compound; symmetry; theory; result
Sc6AsP2S3; C2/m; DFT-r2SCAN; "Sc 3d contribution to N(E_F) in states per eV per Sc atom 0.61; As 4s contribution to N(E_F) in states per eV per As atom 0.004; As 4p contribution to N(E_F) in states per eV per As atom 0.078; P 3p contribution to N(E_F) in states per eV per P atom 0.056; S 3p contribution to N(E_F) in states per eV per S atom 0.063"
CoPdTe4; C2/m; r2SCAN+rVV10; "Co 3d contribution to N(E_F) in states per eV per Co atom 0.29; Pd 4d contribution to N(E_F) in states per eV per Pd atom 0.12; Te 5s contribution to N(E_F) in states per eV per Te atom 0.013; Te 5p contribution to N(E_F) in states per eV per Te atom 0.33"
Ba3Sr3Ag4; Amm2; DFT-r2SCAN; "Ba 5d contribution to N(E_F) in states per eV per Ba atom 0.82; Sr 4d contribution to N(E_F) in states per eV per Sr atom 0.72; Ag 4d contribution to N(E_F) in states per eV per Ag atom 0.024"
Ti₆GeC₃; P2₁/m; DFT-r2SCAN; "Ti 3d contribution to N(E_F) in states per eV per Ti atom 0.83; Ge 4s contribution to N(E_F) in states per eV per Ge atom 0.012; Ge 4p contribution to N(E_F) in states per eV per Ge atom 0.16; C 2p contribution to N(E_F) in states per eV per C atom 0.066"